Computed values

HISS gives Ta substituting for Hf (Ta_Hf) in Y2HfN3 (space group P-3m1) (1 in 4) a D(E) averaged from about 0.4 eV below to about 0.4 eV above EF of 0.177 states/eV per atom.
PBEsol predicts that a neutral missing N atom (v_N) (5-fold site) in Hf4N5 (space group I4/m) (36-atom cell) has a D(E) averaged from about 0.4 eV below to about 0.4 eV above EF of 0.209 states/eV per atom.
PBEsol predicts that HfZr2NbN4 (space group I-4m2) has a D(E) averaged from about 0.4 eV below to about 0.4 eV above EF of 0.384 states/eV per atom.
r²SCAN+SOC predicts that Se substituting for S (Se_S) (site 2 of 3) in Ag2GeSbS4 (space group Pmn2_1) (1 in 16) (remark: doubtful: the cells may differ in a second way, such as a distortion that only some of them made, so their differences needn't come from the stated change) has a D(E) averaged from about 0.4 eV below to about 0.4 eV above EF of 0.123 states/eV per atom.
PBEsol gives a neutral Ga-on-Ni antisite (next to 6 Ga, 1 Ge and 6 Ni) in Ni4Ga3Ge (space group R3) (32-atom cell) a D(E) averaged from about 0.4 eV below to about 0.4 eV above EF of 0.337 states/eV per atom.
r²SCAN+SOC predicts that Ca substituting for Sr (Ca_Sr) in SrPt4Ga2Al (space group R-3m) (1 in 4) has a D(E) averaged from about 0.4 eV below to about 0.4 eV above EF of 0.351 states/eV per atom.
r²SCAN gives HfTi2NbN4 (space group Cmmm) a D(E) averaged from about 0.4 eV below to about 0.4 eV above EF of 0.409 states/eV per atom.
HSE06+D3(BJ) gives Cl substituting for Te (Cl_Te) in ZrNbSe2Te2 (space group P2/m) (1 in 8) a D(E) averaged from about 0.4 eV below to about 0.4 eV above EF of 0.264 states/eV per atom.
HSE06 gives Pt4In7Fe (space group Amm2) (middle pair) a D(E) averaged from about 0.4 eV below to about 0.4 eV above EF of 0.354 states/eV per atom, a spin polarisation near the Fermi level of -13.79 %, a net μ_spin per cell of 7.221 μ_B and a largest atomic spin magnetic moment of 3.646 μ_B.
BEEF-vdW gives Nb substituting for In (Nb_In) in rock-salt indium monoselenide (space group Fm-3m) (1 in 16) a D(E) averaged from about 0.4 eV below to about 0.4 eV above EF of 0.460 states/eV per atom.
PBEsol gives Ge substituting for Pt (Ge_Pt) in L12 CrPt3 (space group Pm-3m) (4.17% Ge) a D(E) averaged from about 0.4 eV below to about 0.4 eV above EF of 0.958 states/eV per atom, a spin polarisation near the Fermi level of 66.97 %, a net μ_spin per cell of 23.19 μ_B and a largest atomic spin magnetic moment of 2.874 μ_B.
r²SCAN gives a neutral missing La atom (v_La) (8-fold site) in La3Au8Al3 (space group P-1) (28-atom cell) a D(E) averaged from about 0.4 eV below to about 0.4 eV above EF of 0.472 states/eV per atom.
r²SCAN gives YAlSi2 (space group P-3m1) a D(E) averaged from about 0.4 eV below to about 0.4 eV above EF of 0.278 states/eV per atom.
HSE06 predicts that CaLaPdAg (space group Pm) has a D(E) averaged from about 0.4 eV below to about 0.4 eV above EF of 0.579 states/eV per atom.
HSE06 gives W substituting for Ta (site 3 of 3) in Ta3Nb5C6Si2 (space group P3m1) (16.7% W) a D(E) averaged from about 0.4 eV below to about 0.4 eV above EF of 0.307 states/eV per atom.
PBEsol predicts that Nb substituting for Ta (Nb_Ta) in TaW7 (space group P4/mmm) (1 in 4) has a D(E) averaged from about 0.4 eV below to about 0.4 eV above EF of 0.408 states/eV per atom.
TASK gives Zr4Nb4Ni (space group I4/mmm) a D(E) averaged from about 0.4 eV below to about 0.4 eV above EF of 1.136 states/eV per atom.
r²SCAN predicts that RuIr3Si2 (space group Pmc21) has a D(E) averaged from about 0.4 eV below to about 0.4 eV above EF of 0.476 states/eV per atom.
mBEEF gives Hf substituting for vanadium (Hf_V) in L12 VCo3 (25% Hf) a D(E) averaged from about 0.4 eV below to about 0.4 eV above EF of 0.745 states/eV per atom.
HSE06 gives MgZn2-type Mg2Eu a D(E) averaged from about 0.4 eV below to about 0.4 eV above EF of 0.627 states/eV per atom, a spin polarisation near the Fermi level of 5.63 % and a largest atomic spin magnetic moment of 7.128 μ_B.
r²SCAN+SOC predicts that PtPd3 (space group I4/mmm) has a D(E) averaged from about 0.4 eV below to about 0.4 eV above EF of 1.527 states/eV per atom.
r²SCAN+SOC gives ordered Hf0.5Zr4.5Ga3O (space group P1) (far pair) a D(E) averaged from about 0.4 eV below to about 0.4 eV above EF of 0.541 states/eV per atom.
PBEsol gives Mn substituting for Si (10-fold site) in Ta5Si3 (space group Fmmm) (1 in 12) a D(E) averaged from about 0.4 eV below to about 0.4 eV above EF of 0.410 states/eV per atom, a spin polarisation near the Fermi level of -4.42 %, a net μ_spin per cell of 2.889 μ_B and a largest atomic spin magnetic moment of 2.316 μ_B.
rMS-RPBEl gives SrLa4 (space group I4/mmm) a D(E) averaged from about 0.4 eV below to about 0.4 eV above EF of 1.456 states/eV per atom.